Relaxed structures from a DFT study of Ru on Al's site in Al7BN8 (Cm)

They can include metastable forms and reference structures, such as a clean host or a free molecule. Learned potentials proposed many of the starting structures, and made any amorphous part.

A periodic cell (Al41B6N48Ru, charge -1, atomic moments summing to 3.4 μB), relaxed in r2SCAN with forces of up to 0.13 eV/Å left:
96
Lattice="9.7657 0 0.0055 4.8829 -9.1373 0.0027 -0.0177 0 -10.5579" pbc="T T T"
Al 4.868 -3.042 -10.551
Al -0.011 0 -10.555
Al 5.01 -6.092 -10.538
N 12.891 -6.079 -10.542
N 8.012 -3.047 -10.535
Al 9.89 -3.046 -10.526
N 3.137 -0.012 -10.536
Al 5.002 -0.007 -10.54
N 5.558 -7.641 -9.776
N 10.344 -7.585 -9.662
Al 12.219 -7.56 -9.669
Al 7.391 -7.648 -9.634
Al 2.486 -4.596 -9.64
N 10.371 -4.595 -9.632
N 5.481 -4.537 -9.64
Al 7.361 -4.538 -9.641
Al 7.381 -1.555 -9.641
Al 2.497 -1.491 -9.633
N 5.506 -1.547 -9.643
N 10.381 -1.505 -9.632
Al 4.939 -4.6 -7.857
Al 9.807 -4.535 -7.856
Al 4.992 -1.519 -7.855
Al 9.818 -1.508 -7.85
Ru 4.75 -7.817 -7.802
N 7.966 -7.758 -7.789
Al 9.892 -7.62 -7.847
N 12.519 -7.357 -7.803
N 3.014 -4.661 -7.8
N 7.906 -4.452 -7.804
N 7.897 -1.692 -7.791
N 3.096 -1.414 -7.806
Al 12.315 -9.114 -6.995
Al 7.376 -6.12 -6.983
N 10.522 -6.035 -6.987
B 12.137 -6.045 -7.011
N 5.7 -3.057 -7.014
B 7.321 -3.062 -7.008
Al 2.491 -3.024 -6.987
N 10.413 -3.038 -6.997
B 2.532 -0.031 -6.98
N 5.569 -0.013 -6.982
N 5.558 -6.04 -6.948
N 0.996 -0.152 -6.925
N 12.724 -6.076 -5.383
N 7.863 -3.058 -5.393
N 3.041 -0.003 -5.363
Al 5.016 -9.134 -5.261
Al 4.866 -6.105 -5.28
Al 5.009 -3.053 -5.261
N 3.13 -3.037 -5.256
Al 9.762 -3.04 -5.279
Al 4.918 -0.004 -5.267
N 8.012 -6.098 -5.243
Al 9.878 -6.08 -5.237
N 8.014 -0.004 -5.238
Al 7.386 -7.59 -4.359
Al 12.266 -7.637 -4.362
Al 7.364 -4.608 -4.369
Al 2.492 -4.528 -4.367
Al 2.499 -1.547 -4.364
N 5.51 -1.512 -4.35
Al 7.385 -1.504 -4.365
N 5.504 -7.595 -4.344
N 10.39 -7.631 -4.348
N 5.485 -4.594 -4.348
N 10.377 -4.532 -4.346
N 10.38 -1.551 -4.343
Al 4.968 -7.629 -2.568
Al 9.844 -7.601 -2.575
Al 4.959 -4.551 -2.578
Al 9.841 -4.574 -2.576
Al 4.962 -1.536 -2.579
Al 9.843 -1.52 -2.576
N 12.812 -7.736 -2.513
N 7.929 -7.489 -2.509
N 7.926 -4.691 -2.521
N 3.043 -4.433 -2.521
N 3.046 -1.649 -2.518
N 7.927 -1.403 -2.516
N 10.594 -9.136 -1.738
N 5.711 -6.077 -1.747
B 7.34 -6.087 -1.715
N 10.434 -6.086 -1.717
Al 12.275 -6.083 -1.707
B 2.462 -3.044 -1.716
N 5.548 -3.043 -1.708
Al 7.388 -3.048 -1.7
N 10.594 -3.048 -1.725
N 0.661 -0.017 -1.727
Al 2.499 -0.002 -1.694
B 7.342 0 -1.718
N 12.746 -9.133 -0.122
N 7.878 -6.077 -0.124
N 2.989 -3.045 -0.121
Al 9.762 -6.082 -0.003

A periodic cell (Al41B6N48Ru, charge +1), relaxed in r2SCAN with forces of up to 0.28 eV/Å left:
96
Lattice="9.7657 0 0.0055 4.8829 -9.1373 0.0027 -0.0177 0 -10.5579" pbc="T T T"
N 12.879 -6.091 -10.535
Al 9.882 -3.054 -10.536
N 8.005 -3.048 -10.533
N 3.132 -0.015 -10.546
Al 5.01 -0.009 -10.542
N 5.509 -7.651 -9.759
Al 7.411 -7.644 -9.699
N 10.351 -7.593 -9.626
Al 12.243 -7.58 -9.65
Al 2.471 -4.602 -9.648
N 10.362 -4.598 -9.633
N 5.481 -4.549 -9.636
Al 7.367 -4.539 -9.649
N 5.479 -1.556 -9.634
Al 7.351 -1.564 -9.649
Al 2.489 -1.495 -9.643
N 10.365 -1.497 -9.626
Ru 5.141 -7.676 -7.855
Al 9.804 -7.625 -7.855
Al 9.834 -4.574 -7.858
Al 4.912 -4.538 -7.874
Al 9.788 -1.606 -7.871
Al 4.964 -1.513 -7.856
N 7.817 -7.746 -7.806
N 12.79 -7.464 -7.794
N 3.018 -4.69 -7.801
N 7.914 -4.438 -7.803
N 7.9 -1.649 -7.802
N 3.046 -1.408 -7.786
N 10.413 -9.126 -6.996
Al 12.264 -9.13 -6.98
Al 7.401 -6.059 -6.966
N 10.579 -6.105 -7.014
B 12.221 -6.08 -6.988
Al 2.488 -3.055 -6.974
B 7.323 -3.053 -6.985
N 10.415 -3.068 -6.985
N 5.699 -3.048 -7.01
N 0.879 -0.124 -6.951
B 2.497 -0.086 -6.957
N 5.536 -6.01 -6.94
N 12.725 -6.095 -5.384
N 7.856 -3.053 -5.401
N 2.993 -0.021 -5.399
N 3.13 -3.058 -5.254
Al 5.005 -3.05 -5.252
Al 9.752 -3.062 -5.27
Al 4.89 -0.006 -5.27
N 8.005 -0.005 -5.254
Al 4.835 -6.086 -5.227
N 8.019 -6.099 -5.25
Al 9.899 -6.101 -5.249
Al 0.092 -0.028 -5.198
Al 12.242 -7.653 -4.356
N 5.492 -7.599 -4.368
Al 7.381 -7.593 -4.369
N 5.495 -4.594 -4.352
Al 7.376 -4.607 -4.361
Al 2.479 -4.538 -4.359
Al 2.496 -1.573 -4.359
N 5.49 -1.505 -4.354
Al 7.364 -1.504 -4.366
N 10.369 -7.647 -4.348
N 10.368 -4.552 -4.35
N 10.378 -1.57 -4.344
Al 4.954 -7.632 -2.58
Al 9.83 -7.609 -2.573
Al 4.952 -4.552 -2.578
Al 9.833 -4.588 -2.573
Al 4.953 -1.54 -2.576
Al 9.835 -1.533 -2.572
N 12.803 -7.749 -2.518
N 7.914 -7.497 -2.523
N 7.917 -4.703 -2.52
N 3.036 -4.448 -2.521
N 3.036 -1.661 -2.522
N 7.919 -1.403 -2.524
N 5.706 -6.094 -1.75
B 7.341 -6.092 -1.735
N 10.424 -6.099 -1.715
Al 12.261 -6.098 -1.705
B 2.455 -3.055 -1.72
Al 7.383 -3.051 -1.701
N 10.59 -3.056 -1.73
N 5.543 -3.049 -1.71
N 0.661 -0.011 -1.732
Al 2.503 -0.015 -1.712
N 5.707 -0.004 -1.742
B 7.328 -0.006 -1.733
N 7.873 -6.086 -0.13
N 2.977 -3.051 -0.115
N 7.849 -0.007 -0.115
Al 4.991 -6.056 -0.018
Al 9.771 -6.09 -0.002
Al 4.875 -3.045 -0.001
Al 9.728 -0.05 -0.038

A periodic cell (Al41B6N48Ru, charge +3, atomic moments summing to 1.7 μB), relaxed in r2SCAN with forces of up to 0.26 eV/Å left:
96
Lattice="9.7657 0 0.0055 4.8829 -9.1373 0.0027 -0.0177 0 -10.5579" pbc="T T T"
N 12.897 -6.107 -10.51
N 8.013 -3.062 -10.536
Al 9.887 -3.056 -10.539
N 3.142 -0.014 -10.544
Al 5.014 -0.017 -10.547
Al 12.239 -7.653 -9.787
N 5.565 -7.65 -9.717
Al 7.5 -7.64 -9.684
Al 7.361 -4.54 -9.651
Al 7.351 -1.588 -9.665
N 10.383 -7.59 -9.616
Al 2.464 -4.608 -9.636
N 10.364 -4.594 -9.614
N 5.466 -4.548 -9.617
N 5.484 -1.553 -9.63
Al 2.492 -1.489 -9.647
N 10.366 -1.491 -9.624
N 13.058 -7.949 -8.058
Ru 5.077 -7.7 -7.905
Al 4.912 -4.519 -7.865
Al 9.799 -4.526 -7.861
Al 9.773 -1.616 -7.89
Al 4.969 -1.503 -7.86
N 7.9 -7.729 -7.795
Al 9.877 -7.597 -7.836
N 7.891 -4.462 -7.796
N 7.891 -1.742 -7.801
N 3.052 -1.364 -7.785
N 2.994 -4.671 -7.727
N 10.448 -9.115 -6.992
N 5.513 -6.093 -6.995
Al 7.429 -6.076 -6.968
N 10.609 -6.024 -6.966
N 5.685 -3.053 -7
B 7.322 -3.075 -6.985
N 10.417 -3.04 -6.975
Al 7.38 -0.157 -6.957
N 0.878 -0.069 -6.992
B 2.565 -0.034 -6.972
Al 2.483 -2.964 -6.943
B 12.07 -5.66 -6.748
N 7.871 -9.13 -5.41
N 12.708 -6.019 -5.401
N 7.849 -3.047 -5.401
Al 9.776 -9.127 -5.261
N 12.892 -9.127 -5.258
Al 9.743 -3.041 -5.256
Al 4.837 -6.065 -5.219
N 7.995 -6.082 -5.248
Al 9.859 -6.072 -5.197
N 3.127 -3.025 -5.236
Al 5 -3.029 -5.24
Al 0.093 -0.005 -5.18
N 5.481 -7.573 -4.376
Al 7.374 -7.575 -4.356
N 10.364 -7.624 -4.352
Al 12.226 -7.637 -4.364
N 5.486 -4.584 -4.361
Al 7.368 -4.588 -4.351
N 5.491 -1.485 -4.355
Al 7.365 -1.5 -4.353
N 10.386 -1.545 -4.355
Al 2.47 -4.466 -4.292
N 10.366 -4.526 -4.331
Al 2.502 -1.54 -4.342
Al 4.948 -7.619 -2.582
Al 9.838 -7.602 -2.565
Al 9.825 -4.577 -2.553
Al 4.959 -4.543 -2.573
Al 4.954 -1.533 -2.572
Al 9.842 -1.523 -2.576
N 12.803 -7.731 -2.537
N 7.919 -7.485 -2.522
N 7.912 -4.705 -2.517
N 3.046 -4.432 -2.49
N 3.038 -1.651 -2.508
N 7.926 -1.404 -2.535
B 7.335 -0.03 -1.759
N 5.553 -9.131 -1.734
N 5.712 -6.092 -1.746
B 7.348 -6.09 -1.74
N 10.433 -6.09 -1.704
Al 12.269 -6.087 -1.705
Al 7.384 -3.051 -1.703
B 2.453 -3.041 -1.706
N 5.545 -3.042 -1.707
N 10.594 -3.042 -1.725
Al 2.512 0 -1.711
N 5.713 0.001 -1.743
N 7.866 -0.049 -0.183
N 7.877 -6.087 -0.122
N 2.976 -3.054 -0.09
Al 9.741 -0.073 -0.06
Al 9.78 -6.077 0.002
Al 5.008 -6.034 -0.027
Al 4.872 -3.039 -0.001

A periodic cell (Al41B6N48Ru, charge -3), relaxed in r2SCAN with forces of up to 0.29 eV/Å left:
96
Lattice="9.7657 0 0.0055 4.8829 -9.1373 0.0027 -0.0177 0 -10.5579" pbc="T T T"
Al 9.782 -6.1 -10.55
Al 5.05 -0.01 -10.552
Al 5.023 -6.13 -10.492
N 12.9 -6.108 -10.53
N 8.013 -3.052 -10.54
Al 4.879 -3.047 -10.549
Al 9.891 -3.049 -10.531
N 3.183 -0.023 -10.54
Al 14.595 -9.114 -10.443
N 5.656 -7.655 -9.725
N 10.41 -7.6 -9.67
N 5.529 -1.556 -9.656
N 10.404 -1.533 -9.658
Al 7.458 -7.666 -9.601
Al 12.33 -7.67 -9.609
Al 2.489 -4.616 -9.627
N 10.371 -4.597 -9.629
N 5.478 -4.543 -9.638
Al 7.361 -4.547 -9.641
Al 2.503 -1.493 -9.637
Al 7.418 -1.525 -9.629
Ru 4.435 -7.857 -7.979
Al 9.774 -4.467 -7.85
Al 5.009 -1.522 -7.868
Al 9.759 -1.345 -7.897
N 8.054 -7.743 -7.782
Al 10.035 -7.567 -7.831
N 2.991 -4.597 -7.784
Al 4.918 -4.622 -7.844
N 7.883 -4.491 -7.81
N 7.846 -1.826 -7.77
N 3.122 -1.398 -7.826
N 12.376 -7.207 -7.665
Al 7.467 -0.042 -7.077
B 7.419 -9.108 -7.027
Al 7.337 -6.159 -6.996
N 5.523 -6.073 -6.976
N 5.669 -3.077 -7.011
B 7.3 -3.104 -7.032
Al 2.462 -2.96 -6.996
N 10.382 -2.945 -7.019
N 1.026 -0.048 -6.995
N 5.594 -0.022 -6.995
N 10.479 -5.921 -6.94
B 12.099 -5.925 -6.939
Al 5.023 -9.082 -5.35
N 7.932 -9.124 -5.351
N 7.852 -3.077 -5.383
Al 9.806 -9.13 -5.289
Al 4.856 -6.094 -5.31
N 12.711 -6.014 -5.335
Al 4.988 -3.052 -5.268
N 3.107 -3.013 -5.252
Al 9.75 -3.001 -5.297
N 8.01 -0.005 -5.266
N 7.98 -6.094 -5.235
Al 9.838 -6.043 -5.225
Al 7.369 -7.589 -4.359
N 10.383 -7.609 -4.369
Al 12.266 -7.625 -4.402
Al 7.346 -4.604 -4.365
Al 2.486 -1.516 -4.37
N 5.502 -1.508 -4.365
Al 7.383 -1.505 -4.401
N 10.374 -1.506 -4.363
N 5.489 -7.58 -4.346
N 5.468 -4.586 -4.338
Al 2.476 -4.495 -4.34
N 10.358 -4.495 -4.334
N 12.806 -7.731 -2.557
Al 4.959 -7.64 -2.567
Al 9.841 -7.602 -2.591
Al 4.956 -4.563 -2.564
Al 9.831 -4.567 -2.568
Al 4.949 -1.538 -2.595
Al 9.839 -1.494 -2.583
N 7.924 -1.43 -2.568
N 7.925 -7.493 -2.508
N 7.919 -4.697 -2.516
N 3.038 -4.431 -2.502
N 3.035 -1.646 -2.518
N 5.697 -0.004 -1.783
B 7.343 -0.023 -1.764
Al 7.371 -9.136 -1.67
N 5.712 -6.089 -1.725
B 7.347 -6.096 -1.698
N 10.437 -6.087 -1.725
Al 12.282 -6.108 -1.696
B 2.464 -3.05 -1.708
N 5.546 -3.041 -1.716
Al 7.389 -3.041 -1.706
N 10.591 -3.042 -1.733
N 0.649 -0.008 -1.689
N 7.836 -0.038 -0.274
N 7.909 -6.085 -0.128
N 2.998 -3.058 -0.123

A periodic cell (Al41B6N48Ru, charge -3, atomic moments summing to 1.8 μB), relaxed in r2SCAN with forces of up to 0.19 eV/Å left:
96
Lattice="9.7657 0 0.0055 4.8829 -9.1373 0.0027 -0.0177 0 -10.5579" pbc="T T T"
Al 4.874 -3.04 -10.552
Al 5.036 -0.004 -10.551
Al 5.019 -6.096 -10.529
N 12.899 -6.098 -10.528
N 8.013 -3.049 -10.543
Al 9.892 -3.047 -10.528
N 3.168 -0.017 -10.538
Al 14.592 -9.108 -10.441
N 5.639 -7.614 -9.805
N 10.391 -7.596 -9.678
N 5.518 -1.55 -9.656
N 10.405 -1.529 -9.655
Al 7.437 -7.65 -9.617
Al 12.323 -7.637 -9.588
Al 2.488 -4.612 -9.625
N 10.372 -4.596 -9.631
N 5.482 -4.532 -9.643
Al 7.363 -4.542 -9.643
Al 2.501 -1.49 -9.634
Al 7.405 -1.533 -9.633
Ru 4.554 -7.858 -7.959
Al 9.783 -4.479 -7.854
Al 5.003 -1.52 -7.865
Al 9.757 -1.356 -7.891
N 8.028 -7.751 -7.784
Al 10.015 -7.586 -7.84
N 3 -4.613 -7.788
Al 4.926 -4.623 -7.849
N 7.892 -4.481 -7.814
N 7.844 -1.8 -7.774
N 3.113 -1.401 -7.82
N 12.358 -7.256 -7.711
Al 12.358 -9.132 -7.063
B 7.403 -9.124 -6.996
N 5.554 -6.06 -6.973
Al 7.358 -6.146 -6.994
B 12.104 -5.982 -6.966
N 10.48 -5.947 -6.951
N 5.671 -3.073 -7.016
B 7.3 -3.087 -7.038
Al 2.461 -2.974 -6.998
N 10.382 -2.962 -7.02
N 5.588 -0.027 -6.988
N 1.012 -0.107 -6.925
N 7.853 -3.071 -5.385
Al 5.016 -9.105 -5.305
N 7.938 -9.125 -5.342
Al 9.81 -9.133 -5.283
Al 4.865 -6.104 -5.315
N 12.72 -6.035 -5.348
Al 4.989 -3.052 -5.274
N 3.108 -3.017 -5.255
Al 9.751 -3.009 -5.298
N 8.008 -0.001 -5.254
N 7.991 -6.095 -5.234
Al 9.85 -6.052 -5.228
Al 7.372 -7.588 -4.357
N 10.387 -7.613 -4.363
Al 12.267 -7.626 -4.389
Al 7.347 -4.603 -4.371
Al 2.482 -4.506 -4.353
Al 2.485 -1.522 -4.366
N 5.502 -1.513 -4.362
Al 7.381 -1.503 -4.395
N 5.492 -7.584 -4.339
N 5.469 -4.587 -4.35
N 10.365 -4.503 -4.341
N 10.371 -1.524 -4.344
Al 4.961 -7.636 -2.559
Al 9.84 -7.601 -2.587
Al 4.954 -4.553 -2.58
Al 9.835 -4.566 -2.573
Al 4.949 -1.534 -2.594
Al 9.835 -1.501 -2.572
N 7.919 -1.422 -2.556
N 12.808 -7.728 -2.542
N 7.924 -7.489 -2.507
N 7.922 -4.69 -2.523
N 3.037 -4.431 -2.509
N 3.035 -1.644 -2.516
N 5.694 -0.002 -1.776
Al 7.363 -9.134 -1.67
N 5.713 -6.07 -1.748
B 7.346 -6.086 -1.708
N 10.436 -6.084 -1.727
Al 12.279 -6.102 -1.693
B 2.462 -3.047 -1.709
N 5.544 -3.039 -1.718
Al 7.387 -3.041 -1.707
N 10.591 -3.046 -1.729
N 0.642 -0.013 -1.691
B 7.34 -0.017 -1.744
N 7.83 -0.028 -0.243
N 7.908 -6.072 -0.135
N 2.996 -3.054 -0.124
Al 9.794 -6.095 0.003

A periodic cell (Al41B6N48Ru, charge -2, atomic moments summing to 0.9 μB), relaxed in r2SCAN with forces of up to 0.17 eV/Å left:
96
Lattice="9.7657 0 0.0055 4.8829 -9.1373 0.0027 -0.0177 0 -10.5579" pbc="T T T"
Al 4.871 -3.045 -10.553
Al 5.024 -0.008 -10.551
Al 14.589 -9.131 -10.464
Al 5.017 -6.099 -10.517
N 12.9 -6.113 -10.522
N 8.011 -3.055 -10.546
Al 9.89 -3.054 -10.532
N 3.155 -0.015 -10.534
N 5.601 -7.645 -9.727
N 10.388 -7.6 -9.665
N 5.508 -1.552 -9.653
N 10.395 -1.53 -9.654
Al 7.431 -7.656 -9.609
Al 12.3 -7.654 -9.614
Al 2.486 -4.614 -9.628
N 10.37 -4.6 -9.631
N 5.48 -4.538 -9.636
Al 7.362 -4.544 -9.641
Al 2.495 -1.495 -9.637
Al 7.392 -1.548 -9.645
Ru 4.554 -7.827 -7.966
Al 9.791 -4.485 -7.852
Al 4.988 -1.514 -7.866
Al 9.763 -1.382 -7.894
N 8.008 -7.743 -7.78
Al 9.965 -7.583 -7.841
N 3 -4.615 -7.785
Al 4.929 -4.611 -7.842
N 7.896 -4.474 -7.811
N 7.852 -1.791 -7.785
N 3.093 -1.388 -7.814
N 12.442 -7.25 -7.717
Al 7.45 -0.029 -7.085
B 7.398 -9.106 -7.007
N 5.546 -6.057 -6.964
Al 7.353 -6.13 -6.984
N 10.502 -5.966 -6.96
B 12.13 -5.963 -6.958
N 5.674 -3.062 -7.015
B 7.305 -3.084 -7.034
Al 2.466 -2.975 -6.992
N 10.387 -2.961 -7.016
N 0.971 -0.051 -6.973
N 5.583 -0.011 -6.998
N 7.914 -9.122 -5.36
N 12.725 -6.031 -5.355
N 7.856 -3.062 -5.39
Al 5.042 -9.109 -5.283
Al 9.797 -9.128 -5.287
N 12.918 -9.125 -5.294
Al 4.873 -6.086 -5.297
N 3.117 -3.018 -5.253
Al 4.998 -3.047 -5.268
Al 9.754 -3.012 -5.295
N 7.999 -6.089 -5.235
Al 9.859 -6.053 -5.231
Al 7.376 -7.579 -4.354
N 10.389 -7.617 -4.367
Al 12.272 -7.625 -4.398
Al 7.357 -4.598 -4.367
Al 2.497 -1.528 -4.362
N 5.507 -1.498 -4.369
Al 7.389 -1.49 -4.407
N 5.496 -7.578 -4.338
N 5.478 -4.581 -4.339
Al 2.484 -4.504 -4.349
N 10.368 -4.505 -4.341
N 10.383 -1.524 -4.349
Al 4.958 -7.636 -2.56
Al 9.845 -7.602 -2.589
Al 4.957 -4.556 -2.57
Al 9.837 -4.57 -2.572
Al 4.956 -1.535 -2.595
Al 9.84 -1.503 -2.573
N 7.923 -1.417 -2.564
N 12.806 -7.734 -2.549
N 7.927 -7.491 -2.507
N 7.923 -4.698 -2.518
N 3.04 -4.435 -2.505
N 3.041 -1.645 -2.516
N 5.695 -0.003 -1.771
Al 7.369 -9.136 -1.676
N 5.711 -6.085 -1.728
B 7.347 -6.094 -1.706
N 10.436 -6.088 -1.721
Al 12.279 -6.105 -1.694
B 2.462 -3.051 -1.709
N 5.547 -3.039 -1.715
Al 7.389 -3.044 -1.713
N 10.592 -3.045 -1.731
N 0.646 -0.009 -1.688
B 7.337 -0.02 -1.75
N 7.831 -0.034 -0.239
N 7.893 -6.089 -0.124
N 2.993 -3.058 -0.121
Al 9.788 -6.098 0.005

A periodic cell (Al41B6N48Ru, charge -2, atomic moments summing to 2.5 μB), relaxed in r2SCAN with forces of up to 0.15 eV/Å left:
96
Lattice="9.7657 0 0.0055 4.8829 -9.1373 0.0027 -0.0177 0 -10.5579" pbc="T T T"
Al 4.864 -3.038 -10.554
Al 4.855 -9.12 -10.539
Al 5.015 -6.092 -10.539
N 12.897 -6.084 -10.53
N 8.01 -3.05 -10.543
Al 9.888 -3.042 -10.527
N 3.157 -0.015 -10.542
Al 5.024 0 -10.544
N 5.613 -7.634 -9.817
N 10.377 -7.588 -9.67
N 5.511 -1.548 -9.651
Al 7.425 -7.648 -9.633
Al 12.297 -7.585 -9.594
Al 2.484 -4.599 -9.628
N 10.368 -4.59 -9.631
N 5.479 -4.532 -9.647
Al 7.359 -4.541 -9.645
Al 7.387 -1.554 -9.644
Al 2.493 -1.483 -9.634
N 10.377 -1.502 -9.64
Ru 4.674 -7.841 -7.925
Al 4.922 -4.604 -7.859
Al 9.786 -4.512 -7.854
Al 4.996 -1.512 -7.861
Al 9.794 -1.461 -7.854
N 7.994 -7.754 -7.791
Al 9.956 -7.6 -7.843
N 3.001 -4.626 -7.793
N 7.889 -4.462 -7.811
N 7.874 -1.734 -7.791
N 3.102 -1.404 -7.816
N 12.417 -7.288 -7.733
Al 12.349 -9.092 -7.027
N 5.526 -6.05 -6.975
Al 7.346 -6.135 -6.995
N 10.489 -5.986 -6.963
B 12.114 -6.012 -6.977
N 5.684 -3.057 -7.02
B 7.306 -3.061 -7.031
Al 2.476 -2.996 -6.991
N 10.396 -3.012 -7.004
B 2.521 -0.01 -6.997
N 5.583 -0.018 -6.986
N 0.997 -0.14 -6.936
N 7.927 -9.128 -5.357
N 12.714 -6.047 -5.355
N 7.854 -3.056 -5.392
Al 5.015 -9.113 -5.295
Al 9.803 -9.133 -5.277
Al 4.855 -6.101 -5.306
N 3.117 -3.023 -5.255
Al 4.997 -3.047 -5.271
Al 9.753 -3.023 -5.285
N 12.894 -9.133 -5.241
N 7.99 -6.091 -5.246
Al 9.854 -6.063 -5.231
N 5.496 -7.584 -4.351
Al 7.376 -7.585 -4.364
N 10.384 -7.618 -4.355
Al 12.263 -7.626 -4.372
N 5.473 -4.587 -4.355
Al 7.35 -4.601 -4.375
Al 2.481 -4.511 -4.356
Al 2.489 -1.53 -4.368
N 5.504 -1.507 -4.357
Al 7.38 -1.496 -4.38
N 10.373 -1.533 -4.35
N 10.364 -4.514 -4.341
Al 4.965 -7.626 -2.574
Al 9.842 -7.597 -2.581
Al 9.835 -4.568 -2.573
Al 4.954 -4.548 -2.584
Al 4.955 -1.531 -2.587
Al 9.836 -1.51 -2.583
N 12.811 -7.729 -2.522
N 7.926 -7.485 -2.512
N 7.921 -4.688 -2.527
N 3.037 -4.427 -2.511
N 3.04 -1.643 -2.52
N 7.922 -1.409 -2.533
N 10.588 -9.135 -1.753
N 5.711 -6.069 -1.754
Al 7.377 -9.133 -1.687
B 7.343 -6.083 -1.717
N 10.435 -6.082 -1.721
Al 12.276 -6.091 -1.694
B 2.459 -3.042 -1.713
N 5.543 -3.038 -1.714
Al 7.384 -3.044 -1.707
N 10.589 -3.041 -1.727
N 0.656 -0.013 -1.727
B 7.341 -0.005 -1.72
N 7.85 -0.011 -0.173
N 7.897 -6.072 -0.133
N 2.984 -3.043 -0.121
Al 9.783 -6.087 0.002

A periodic cell (Al41B6N48Ru, atomic moments summing to 0.8 μB), relaxed in r2SCAN with forces of up to 0.18 eV/Å left:
96
Lattice="9.7657 0 0.0055 4.8829 -9.1373 0.0027 -0.0177 0 -10.5579" pbc="T T T"
Al 4.867 -3.051 -10.55
Al 5.012 -6.091 -10.55
N 12.9 -6.101 -10.522
N 8.01 -3.055 -10.532
Al 9.888 -3.064 -10.535
N 3.149 -0.024 -10.545
Al 5.017 -0.015 -10.539
N 5.56 -7.693 -9.775
Al 7.424 -7.664 -9.659
N 10.361 -7.595 -9.636
Al 12.245 -7.583 -9.638
Al 2.482 -4.605 -9.636
N 5.482 -4.553 -9.63
N 10.368 -4.606 -9.63
Al 7.364 -4.543 -9.639
N 5.499 -1.558 -9.636
Al 7.373 -1.564 -9.642
Al 2.496 -1.502 -9.644
N 10.381 -1.52 -9.641
Ru 4.88 -7.685 -7.916
Al 4.92 -4.561 -7.853
Al 9.814 -4.551 -7.853
Al 4.973 -1.508 -7.855
Al 9.819 -1.542 -7.869
N 7.911 -7.747 -7.794
Al 9.845 -7.619 -7.844
N 3.009 -4.665 -7.793
N 7.9 -4.446 -7.795
N 7.909 -1.652 -7.799
N 3.068 -1.403 -7.803
N 12.647 -7.374 -7.745
N 10.434 -9.134 -6.985
Al 12.285 -9.118 -6.987
Al 7.351 -6.1 -6.972
N 10.544 -6.064 -6.994
B 12.17 -6.048 -6.976
B 7.319 -3.055 -6.995
Al 2.485 -3.029 -6.98
N 5.7 -3.038 -7.01
N 10.41 -3.048 -6.994
N 0.909 -0.111 -6.985
B 2.496 -0.029 -6.996
N 5.501 -6.017 -6.929
N 12.715 -6.071 -5.367
N 7.856 -3.05 -5.397
N 3 -0.003 -5.39
Al 5.018 -9.136 -5.254
N 12.907 -9.13 -5.256
N 3.129 -3.041 -5.253
Al 5.007 -3.048 -5.254
Al 9.754 -3.044 -5.28
Al 4.891 -0.002 -5.271
Al 4.845 -6.081 -5.241
N 8.005 -6.095 -5.25
Al 9.879 -6.085 -5.24
N 5.493 -7.589 -4.354
Al 7.376 -7.585 -4.361
N 10.376 -7.637 -4.351
Al 12.254 -7.64 -4.361
Al 7.367 -4.604 -4.362
Al 2.48 -4.524 -4.354
Al 2.497 -1.554 -4.364
N 10.38 -1.552 -4.359
N 5.502 -1.5 -4.355
Al 7.381 -1.492 -4.371
N 5.49 -4.584 -4.338
N 10.366 -4.534 -4.347
Al 4.96 -7.638 -2.575
Al 9.841 -7.607 -2.574
Al 4.956 -4.553 -2.57
Al 9.838 -4.586 -2.573
Al 4.962 -1.541 -2.579
Al 9.843 -1.53 -2.588
N 12.807 -7.746 -2.515
N 7.924 -7.494 -2.514
N 7.923 -4.702 -2.517
N 3.04 -4.444 -2.512
N 3.046 -1.657 -2.522
N 7.926 -1.406 -2.523
N 5.709 -6.093 -1.744
B 7.342 -6.097 -1.723
N 10.434 -6.096 -1.71
Al 12.274 -6.097 -1.695
B 2.461 -3.056 -1.717
Al 7.388 -3.053 -1.701
N 10.592 -3.055 -1.732
N 5.548 -3.047 -1.705
N 0.663 -0.024 -1.738
Al 2.504 -0.012 -1.704
N 5.713 -0.003 -1.74
B 7.337 -0.005 -1.728
N 7.875 -6.093 -0.12
N 2.987 -3.058 -0.119
N 7.861 -0.008 -0.12
Al 9.77 -6.094 0.002
Al 9.758 -0.051 -0.024
